First-principles data

| Formula | Case | Theory | Remark | Initial-state O 1s binding-energy shift (relative to its element's mean in the defect-free film) [eV] | Initial-state O 1s binding-energy shift (relative to the same atom without the defect) [eV] |
|---|---|---|---|---|---|
| amorphous InGaZnO4 | O atom (bonded to 2 In and 1 Ga; 3.01 Å from the defect) at an O vacancy holding two H (charge 0; as two H on metals; the missing O was bonded to 3 In and 1 Zn; nearest metals In at 1.8 Å, Zn at 2.0 Å, In at 2.2 Å, In at 2.6 Å and Ga at 3.5 Å) | r2SCAN | not checked against measurements; a learned potential made the glass; includes a lasting rearrangement of the glass; with the core hole its sign may differ | -0.31 | 0.08 |
| amorphous In-Ga-Zn oxide (In:Ga:Zn = 3:1:1) | O atom (bonded to 3 In; 3.45 Å from the defect) at an O vacancy (charge 0; the missing O was bonded to 4 In; nearest metals In at 1.9 Å, In at 2.0 Å, In at 2.6 Å, In at 2.6 Å and In at 3.6 Å) | r2SCAN | not checked against measurements; a learned potential made the glass; with the core hole its sign may differ | -0.20 | 0.03 |